First-principles data

## UAs [P63/mmc], started as wurtzite
mTASK results
net moment: 1.5 μB per atom

## Zn4MnSe4Te [I-4], on the lattice of Cd4MnSe4Te
DFT (PBEsol) results
net moment: 0.5 μB per atom

## BaVNiAs2 [I-4m2], spins parallel
DFT-LDA results
net moment: 0.2 μB per atom

## Cu2MnGa [Fm-3m], spins tetrahedral
DFT-LDA results
remark: doubtful
net moment: 0.0 μB per atom

## Ta2TiWCo8 [P-4m2], at 4 GPa
DFT (r2SCAN) results
net moment: 1.0 μB per atom

## InFeIr2 [Fm-3m]
hybrid DFT (HSE06) results
net moment: 1.2 μB per atom

## Ru2Ir9Co [P4/mmm], at 3 GPa
SCAN+rVV10 results
net moment: 0.2 μB per atom

## Ba2IrCuO6 [I4/m], +3% biaxial strain in the (100) plane
HSE03 results
remark: doubtful
net moment: 0.4 μB per atom

## CrRh4 [I4/m]
DFT (r2SCAN) results
net moment: 0.3 μB per atom

## K2IrF6 [P-3m1]
vdW-DF-cx results
net moment: 0.1 μB per atom

## HfFe5 [F-43m], +1% biaxial strain in the (001) plane
DFT (r2SCAN) results
net moment: 2.0 μB per atom

## Mo2VTe6 [C2/m]
optB88-vdW results
net moment: 0.2 μB per atom

## Co2Pt3Ni2 [I4mm]
hybrid DFT (HSE06) results
remark: doubtful: the cell isn't fully relaxed
net moment: 1.0 μB per atom

## Cu2CoI4 [Fmm2], +2.25% biaxial strain in the (001) plane
DFT (PBEsol) results
net moment: 0.0 μB per atom

## Rh5PtNi4 [P3m1], -1.2% uniaxial strain along [0001]
DFT (PBEsol) results
net moment: 0.4 μB per atom

## Cd6Co [R-3]
DFT (PBEsol) results
net moment: 0.1 μB per atom